## α-cristobalite SiO2(101) with 4.9 single silanols per nm², reaction Sn-O-H* + AlMe3 → Sn-O-AlMe2* + CH4 (next cycle's ligand exchange; following O-H* + SnCl4 → O-SnCl3* + HCl and then O-SnCl3* + H2O → O-SnCl2(OH)* + HCl and then O-SnCl2(OH)* + H2O → O-SnCl(OH)2* + HCl and then O-SnCl(OH)2* + H2O → O-Sn(OH)3* + HCl; the grafted Sn is bonded to one O and one OH of the surface), 1.63 nm² cell
r2SCAN+rVV10 results
remark: this method missed its lab check on barriers; the starting surface has a lower form
energy barrier relative to the adsorbed reactants: 0.57 eV
transition-state energy relative to the separated reactants: -0.86 eV
reverse barrier height measured from the adsorbed product state: 1.92 eV

## hexagonal gallium(III) nitride, pair made of iron at the gallium position and a nitrogen self-interstitial, μ<sub>tot</sub>(q = 0) = 4 μB, μ<sub>tot</sub>(q = -1) = 3 μB
HISS results
remark: such values missed their lab check
reorganisation energy λ for q = 0, starting at the q = -1 equilibrium geometry: 0.52 eV
Huang–Rhys factor S for relaxation in charge state 0 from the geometry of charge state -1: 12
ħΩ (charge 0, 0/-1 configuration coordinate): 37 meV
reorganisation energy λ for q = -1, starting at the q = 0 equilibrium geometry: 0.52 eV
Huang–Rhys factor S for relaxation in charge state -1 from the geometry of charge state 0: 11
ħΩ (charge -1, 0/-1 configuration coordinate): 39 meV

## pristine monoclinic HfO<sub>2</sub>(001), O atom (bonded to C, and to 2 Hf of the surface) of intact adsorbed Mo(CO)6, surface coverage 0.95 nm⁻²
HSE06 ΔSCF on r2SCAN+rVV10 geometries results
remark: its lab check passed, but had no case like this; the surface is metastable, as it has a lower form; a bond of the surface opens
O 1s core ionization energy (relative to the vacuum level of the surface with no adsorbate, calibrated using one experimental peak): 537.32 eV
O 1s CLS relative to the substrate component: 1.27 eV

## In-Ga-O in the amorphous phase (In:Ga at. ratio 3:1), O atom (bonded to 4 In; 3.39 Å from the defect) at an O vacancy holding two H (charge +2; as one H on metal and a hydroxyl; the missing O was bonded to 3 In and 1 Ga; nearest metals In at 2.1 Å, Ga at 2.2 Å, In at 2.2 Å, In at 2.5 Å and In at 3.4 Å)
LAK on r2SCAN geometries results
remark: such values missed their lab check; a learned potential made the glass
NQCC C_Q for ¹⁷O: -2.14 MHz

## an extra Y atom in amorphous Ru70Ta30, relaxed from the largest voids, mean over sites
DFT-r2SCAN results
remark: this method missed its lab check; a learned potential made the glass; single hops understate the barrier to diffusion
smallest single-jump activation barrier: 1.92 eV

## amorphous SiCN:H with a hydrogen content of 21 at.% (simulation cell Si<sub>46</sub>N<sub>32</sub>C<sub>26</sub>H<sub>28</sub>), reaction Si-C + H2 → Si-H + H-C of one molecule with one Si-C bond, single typical site, bond length 1.96 Å, target Si coordination: 3 N and 1 C, leaving C coordination: 4 Si, angles to the bond at C: 111°, 122°, 127°
r2SCAN on r2SCAN+rVV10 geometries results
remark: the same calculation in r2SCAN+rVV10 missed its lab check on reaction energies; the glass is a bond-switching model; this glass's gap and easiest reactions may be those of defects
reaction energy relative to the gas-phase molecule and the pristine glass (negative = exothermic): 1.12 eV

## 4H-carborundum in P6<sub>3</sub>mc, zinc at the silicon position, 4H, Si(h) site, q = -1, S = 1/2, n<sub>def</sub> = 1×10²⁰ cm⁻³, no phonon-carrier scattering
PBEsol (partly with r2SCAN force constants) + T-matrix and Boltzmann transport results
remark: the same calculation in r2SCAN missed its lab check on dopants that give free carriers; the defect's scattering is probably a little low; leaves out scattering by the defect's spin or reorientation; rough, as its electronic state depends on the k-points; sensitive to a small gap between the defect's levels
⟨τ<sub>ph</sub>-def⁻¹⟩ at 2 THz: 0.62 ns⁻¹
⟨τ<sub>ph</sub>-def⁻¹⟩ at 3 THz: 4.8 ns⁻¹
⟨τ<sub>ph</sub>-def⁻¹⟩ at 4 THz: 45 ns⁻¹
⟨τ<sub>ph</sub>-def⁻¹⟩ at 6 THz: 170 ns⁻¹
⟨τ<sub>ph</sub>-def⁻¹⟩ at 8 THz: 100 ns⁻¹
⟨τ<sub>ph</sub>-def⁻¹⟩ at 12 THz: 110 ns⁻¹

## diamond-cubic Ge in Fd-3m, interstitial F next to interstitial O, at the measured lattice, charge -1, Cs symmetry, local vibrational mode: the 2nd highest of 2
RPBE results
remark: the cell may be too small
ω<sub>harm</sub> (64-site cell, 1 k-point): 444 cm^-1

## elementary step Al(CH<sub>3</sub>CH(CH<sub>2</sub>)CH<sub>3</sub>)2* + ZrCl<sub>4</sub>* → Al(CH<sub>3</sub>CH(CH<sub>2</sub>)CH<sub>3</sub>)2Cl* + ZrCl<sub>3</sub>* over the Al-terminated D023 ZrAl<sub>3</sub>(110) slab
optB88-vdW//rev-vdW-DF2 results
remark: this method puts whole depositions too far uphill
reaction energy at infinite separation of the adsorbed species: 0.58 eV

## rhodium monosilicide in Pnma, Os impurity, Δμ<sub>i</sub> ≤ 0 and vacancy E<sub>f</sub> ≥ 0 as the only bounds on the rich limits, no limits from other compounds
DFT-r2SCAN results
remark: not checked against measurements
Rh-rich equilibrium activation enthalpy of interstitial diffusion, with its most stable site as the zero of energy: 4.17 eV
Si-rich equilibrium activation enthalpy of interstitial diffusion, with its most stable site as the zero of energy: 5.87 eV

## β-Si3N4 in P63/m, Pd on Si's site, charge -2, spin 1, about Cs symmetry, nucleus: N with 2 Si at 1.66 Å and 1 Pd at 2.05 Å, 2.05 Å from the atom with the most spin
PBEsol on HSE06 geometries results
a<sub>iso</sub>(¹⁴N): 19.4 MHz
¹⁴N dipolar HFCC A<sub>dip</sub> (A∥ = A<sub>iso</sub> + 2A_dip): 3.20 MHz
C<sub>Q</sub>(¹⁴N): -1.87 MHz
spin density integrated over the atom's Voronoi cell: 0.194 electrons

## Co(tmeda)Cl2 adsorbed on Si-terminated CoSi2(111) precovered with 8.1 H per nm², 1.49 nm² cell, tmeda: tetramethylethylenediamine
RPBE//rev-vdW-DF2 results
remark: the same calculation in rev-vdW-DF2 missed its lab check on clean surfaces; an adsorbed state may be short-lived; it may split as it lands; the layer has a lower arrangement that the search missed
binding energy to the surface (negative if bound): -0.31 eV